First-principles data

With HSE, we obtain for a Ge_Bi center in NaMnBi (P4/nmm) (on 1 of 8 sublattice sites) (remark: doubtful: it includes the strain energy of another functional's geometry) a substitution energy of 1.5 eV.
Calculations on an O_F center in yttrium selenide fluoride (P4/nmm) (on 1 of 16 sublattice sites) with SevenNet-l3i5 (machine-learned potential) yield a substitution energy of 0.5 eV.
Calculations on a (11-20)-oriented surface of HgAsP (R3m) (20.3 Å thick) with GGA-PBEsol (remark: doubtful: the cells may differ in a second way, such as a distortion that only some of them made, so their differences needn't come from the stated change) yield a calculated band gap of 0.0 eV.
With HSE12, we obtain for N substituting for O (site 3 of 3) in Ag9Ge2O8I (C2/m) (1 in 16) a density of states within about 0.4 eV of the Fermi level of 0.088 states/eV per atom.
Calculations on NiAsO4 (I41md) with MACE-MPA-0 (machine-learned potential) (remark: doubtful: the cell is unstable against strain in DFT) yield a shear modulus (Hill average) of 69.44 GPa, a Young's modulus (Hill average) of 183.1 GPa, an elastic constant C11 of 316.5 GPa, an elastic constant C12 of 13.06 GPa, an elastic constant C13 of 135.9 GPa and an elastic constant C33 of 360.6 GPa.
Calculations on a (10-11)-oriented surface of elemental manganese (R-3m) (10.6 Å thick) with PET-OMat-S (machine-learned potential) yield a surface energy of 2.6 J/m².
Calculations on a neutral O interstitial in La3Ru2Zn9 (C2/m) (28-atom cell, from the pure elements) with r2SCAN+rVV10 yield a formation energy of -4.0 eV.
With GGA-PBEsol, we obtain for a (001)-oriented surface of NiCu6 (C2/m) (15.0 Å thick) a surface energy of 1.9 J/m².
With HSE, we obtain for a (110)-oriented surface of Ba2MgSeO6 (Fm-3m) (5.6 Å thick) a calculated band gap of 3.0 eV.
With GGA-PBEsol, we obtain for a (110)-oriented surface of PtPdCu2 (Fm-3m) (6.3 Å thick) a calculated band gap of 0.0 eV.
With r²SCAN, we obtain for a Te_Se⁰ center in MgHgSeTe (Pmm2) (supercell of 32 atoms) a calculated widest gap near the Fermi level of 0.876 eV and a calculated gap between filled and empty levels of 0.876 eV.
Calculations on a (100)-oriented surface of CoAg3Cu2 (C2/m) (8.2 Å thick) with r²SCAN yield a work function of 4.3 eV.